Li7AlNb2O10 (space group No. 2), (001)-oriented surface by r²SCAN (remark: may be polar) => γ_surf 1.22 J/m2
LuPtAs (space group No. 187), (10-12)-oriented surface by r²SCAN => γ_surf 1.16 J/m2
perovskite gadolinium scandate, (100)-oriented surface by r²SCAN => γ_surf 1.37 J/m2
Sc7As3S6 (space group No. 162), (2-1-12)-oriented surface by r²SCAN => γ_surf 0.60 J/m2